Calculated properties

[MEAM (force field)] Co7Al (Fm-3m), +0.75% uniaxial strain along [001]: volume = 11.9 Å³/atom
[r2SCAN+D3(BJ)] MgAu2F8 (C2/m), -4.5% biaxial strain in the (001) plane: lattice constant a = 8.466 Å, lattice constant b = 6.158 Å, lattice constant c = 5.540 Å, density = 6.742 g/cm³, mean distance to the nearest neighbour = 1.915 Å, shortest distance from Au to its first shell of neighbours = 1.903 Å
[PBEsol] TaAgPtZn (I-4m2): energy of formation = -0.16 eV/atom
[PBEsol] Sr2LaYAg2Se6 (Cm): energy of formation = -1.52 eV/atom